DFT results

* F_O in a-InGaZnO<sub>4</sub> (cooling rate 270 K/ps), charge -1, as a fluoride ion, with two electrons trapped near it, with F bonded to Zn at 1.99 Å, Zn at 2.13 Å, Zn at 2.22 Å, In at 2.64 Å: r2SCAN meta-GGA (remark: a learned potential made the glass) highest harmonic wavenumber of the defect's atoms, with the host held 359 cm-1, Bader charge of that F -0.80 e